Mo3TiN2(010) surface [Imm2], 8.4-Å-thick slab; PBEsol; surface energy: 2.20 J m⁻²
GeSiO4 [P21212]; HSE06; calculated smallest valence-to-conduction band gap at the same k-point: 4.782 eV
Ga2FeHf6 [P-62m], neutral iron-on-hafnium antisite defect (13-fold site), 27-atom supercell, elemental reference states; PBEsol; formation energy: 1.38 eV
NbTaLi2O6 [R3]; PBEsol; bulk modulus B0: 121 GPa
TiW2 [C2/m]; PET-MAD-S 1.6 (machine-learned potential); V/N: 16.0 A^3/atom
Al8Se5S3 [P3m1], neutral aluminum vacancy (site 5 of 8), 48-atom supercell, elemental reference states; PET-OMat-S+D3(BJ) (machine-learned potential); formation energy: 2.53 eV
SiS2, sheet; PBEsol; ionization potential (IP): 5.51 eV
Ni3Pt3Sb2 [P-4m2], neutral antimony vacancy (next to 8 Ni and 4 Pt), 32 atoms per supercell; PBEsol; average outward movement of the atoms coordinating the defect site: -0.095 Å; maximum host-atom displacement Δr_max: 0.191 Å